DFT results

CaCoSi (P4/nmm), manganese-on-cobalt substitution (Mn_Co), 1 in 8; HSE06; ΔE_sub 2.0 eV
In5NAs3Sb (R3m), Si substituting for Sb, 1 in 4; r2SCAN; ΔE_sub 0.7 eV
ordered Hf1.5Zr0.5Co (Pmc21), nickel-on-cobalt substitution (Ni_Co) (next to 5 Hf and 2 Zr), 1 in 8; PET-OMat-S (machine-learned potential); ΔE_sub 0.0 eV
BaTiPt (P4/nmm), gold-on-platinum substitution (Au_Pt), 1 in 8; PET-OMat-S (machine-learned potential) (remark: doubtful: it relaxed to a cell whose proportions differ from the given one's by over 8%); ΔE_sub 1.1 eV
VMo2TaS8 (Pmm2), niobium-on-molybdenum substitution (Nb_Mo) (site 2 of 2), 1 in 4; PET-OMat-S (machine-learned potential) (remark: doubtful: it includes the strain energy of another functional's geometry); ΔE_sub -0.3 eV
CaCdI4 (C2/m), bromine-on-iodine substitution (Br_I) (next to 1 Ca and 2 Cd), 1 in 24; rVV10; ΔE_sub -0.3 eV
Cu3AsS4 (I-42m), lithium-on-arsenic substitution (Li_As), 1 in 4; PET-MAD-S 1.6 (machine-learned potential); ΔE_sub -0.5 eV
W5Si3 (C2/c), Bi substituting for W (15-fold site), 1 in 20; r2SCAN; ΔE_sub 4.9 eV
Sr2CaSnTe4 (P2/m), lead-on-tin substitution (Pb_Sn), 1 in 4; MACE-MPA-0 (machine-learned potential); ΔE_sub -0.4 eV
ilmenite-type calcium metastannate, sodium-on-calcium substitution (Na_Ca), 1 in 8; r2SCAN; ΔE_sub 5.4 eV
TiSTe (P2/m), selenium-on-tellurium substitution (Se_Te), 1 in 8; LDA (remark: doubtful: it includes the strain energy of another functional's geometry); ΔE_sub -0.6 eV
Sc2Si3 (Fdd2), lutetium-on-scandium substitution (Lu_Sc), 1 in 12; rev-vdW-DF2 (remark: doubtful: it includes the strain energy of another functional's geometry); ΔE_sub 0.1 eV